| Formula | Space group | Case | Method | Remark | Result |
|---|---|---|---|---|---|
| SiF<sub>2</sub>I* dissociation to SiF<sub>2</sub>* and I* on NiSi(010) with mixed Ni/Si termination (indexed with b < a < c) | - | - | rev-vdW-DF2 | - | TS Si···I distance (bond cleavage) 2.77 angstrom; magnitude of the imaginary vibrational wavenumber at the saddle point, slab kept rigid 95 cm-1; Q<sub>ads</sub>^TS (Bader, net) -0.43 e; ZPVE correction to the forward barrier height -0.02 eV |
| Nb<sub>2</sub>O<sub>5</sub> in the amorphous state | - | reaction Nb-O + H2O → Nb-OH + H-O of one molecule with one Nb-O bond, min. found across such bonds | r2SCAN+rVV10 | barely checked against measurements; a learned potential made the glass; probably about 0.2 eV too low, to judge by coupled cluster on molecules; the search is unsure in glasses with a metal; the molecule may have easier ways to react; the attacked bond doesn't fully break | energy of the transition state with respect to the separated reactants (free molecule and glass) -0.42 eV |
| Si(100)-(2×1), with one H on each dimer atom | - | etch step (*Ge)(*Si)(*SiH)SiF + HF(g) → (*Ge)(*Si)SiF2 + *SiH2 (HF breaking the Si-Si dimer bond; Ge in place of one of the site's Si neighbours), 1.18 nm² cell | transition-state theory on ωB97M-V//r2SCAN+rVV10 with a CCSD(T) cluster correction | r2SCAN+rVV10 missed its lab check on barriers | log10 of the pseudo-first-order rate constant in s⁻¹ per free site, from the gas at 1 Torr and 25 °C -19.9; log10 of the pseudo-first-order rate constant in s⁻¹ per free site, from the gas at 1 Torr and 250 °C -10.0; log10 of the pseudo-first-order rate constant in s⁻¹ per free site, from the gas at 1 Torr and 600 °C -4.6; log10 of the kinetic constant in s⁻¹ for the adsorbed molecule passing over the barrier at 25 °C -15.7; log10 of the kinetic constant in s⁻¹ for the adsorbed molecule passing over the barrier at 250 °C -3.6; log10 of the kinetic constant in s⁻¹ for the adsorbed molecule passing over the barrier at 600 °C 2.8 |
| amorphous In-Ga-Zn-O (In:Ga:Zn = 1:4:1) | - | O atom (bonded to 3 Ga at 1.83 to 2.15 Å), no defects, quench #2 | DFT (r2SCAN) | such values missed their lab check; a learned potential made the glass | ¹⁷O quadrupolar coupling constant C_Q 4.55 MHz; quadrupole asymmetry parameter η 0.68 |
| [AlMe2(OiPr)]2 adsorbed on α-cristobalite SiO2(101) with 4.9 single silanols per nm² | - | coverage 0.61 per nm², intact | HSE06-D3//r2SCAN+rVV10 | the same calculation in r2SCAN+rVV10 missed its lab check | adsorption energy E<sub>ads</sub> (negative = exothermic) -1.00 eV |
| ordered Hf<sub>0.5</sub>Zr<sub>0.5</sub>O<sub>2</sub> | #7 | native oxygen interstitial, polar orthorhombic phase, Hf and Zr in alternate (001) planes, charge +1, spin 1/2, about C1 symmetry, nucleus: Zr with 7 O at 2.03 to 2.28 Å, 4.57 Å from the atom with the most spin | PBEsol on HSE06 geometries | this charge is never the stable one; the isotropic part is numerically unsure by about 3 MHz; the isotropic part lacks core polarization | ⁹¹Zr isotropic hyperfine coupling constant -8.93 MHz |
| a-Ga-Zn-O (cation ratio Ga:Zn = 1:1) | - | Ga atom (bonded to 4 O; 2.70 Å from the defect) at an O vacancy (charge +2; the missing O was bonded to 2 Ga and 1 Zn; nearest metals Zn at 2.7 Å, Ga at 2.7 Å, Ga at 3.1 Å, Zn at 3.7 Å and Ga at 3.8 Å) | HSE06 on r2SCAN geometries | such values missed their lab check; a learned potential made the glass; the sign means little, as η is near 1 | ⁷¹Ga quadrupolar coupling constant C_Q 22.2 MHz |
| O_i point defect near the interface of a-HfO<sub>2</sub> on a-In<sub>3</sub>GaZn<sub>2</sub>O<sub>8</sub> | - | 1.8 Å into the amorphous In3GaZn2O8 from interface 1, bonded to 1 Hf + 1 In + 1 O at charge +2, bonded to 2 Hf + 1 Zn at charge -2, Fermi level at the VBM of amorphous In3GaZn2O8, against O2 molecules | HISS | one site in one model; its depth differs with its charge; not checked against measurements | defect formation energy E<sub>f</sub> for q = +2 0.21 eV; defect formation energy E<sub>f</sub> for q = +1 0.07 eV; defect formation energy E<sub>f</sub> for q = -1 3.20 eV; defect formation energy E<sub>f</sub> for q = -2 4.96 eV |